Computed values

formula & space group & method & colour CIELAB (L*) & colour CIELAB (a*) & colour CIELAB (b*) & colour CIELAB (C*) \\
\hline
SrNi2Ga3 & Cmcm & r2SCAN & 76 & -1 & 4 & 4 \\
La6SnSe3S2 & C2/m & r2SCAN+rVV10 & 60 & 1 & 5 & 5 \\
orthorhombic Ba-In-Sn compound BaInSn$_{4}$ & Immm & r2SCAN & 86 & 1 & 0.00 & 1 \\
tetragonal Mg-Ir-Ga compound MgIr$_{2}$Ga & P4/mmm & r2SCAN & 73 & -1 & 0.00 & 1 \\